Computed values

Q: What does MACE-MPA-0 (machine-learned potential) give for a neutral iron vacancy (site 1 of 5) in AlFe14Si in P4/mmm (supercell size: 32 atoms, reference: pure elements)?
A: The formation energy is 2.3 eV.

Q: What does LDA (VWN) give for PdTa in P4/mmm?
A: The density of states within about 0.2 eV of the Fermi level is 0.759 states/eV per atom and the mean Fermi velocity is 5.325 10⁵ m/s.

Task: estimate the DFT (r2SCAN) result for bismuth on the niobium site in Nb3Te4 in P63/m (1 out of 12).
Answer: lattice constant c 3.724 Å, mean distance from the doped site to its 8 nearest neighbours 3.123 Å and change in volume per atom 4.323 %

Q: What does DFT (r2SCAN) give for the NiCo2Nb(0001) surface in R-3m (12.3-Å-thick slab)?
A: The work function is 4.9 eV.

Task: estimate the DFT (r2SCAN) result for Pb substituting for Au in TiAu2 in I4/mmm (1 in 18).
Answer: density of states within about 0.4 eV of the Fermi level 0.590 states/eV per atom, spin polarisation near the Fermi level 50.02 %, net spin moment of the cell 6.782 μB and largest spin moment on one atom 0.863 μB

Task: estimate the DFT (LDA) result for the ilmenite-type SnZnO3(0001) surface (9.4-Å-thick slab).
Answer: electron affinity 5.3 eV

Task: estimate the DFT-PBEsol result for the MnPdLaGe2(100) surface in I-4m2 (6.4-Å-thick slab).
Answer: work function 3.8 eV

Q: What does DFT-PBEsol give for SnRhY2 in P21/m?
A: The elastic Debye temperature is 238.2 K.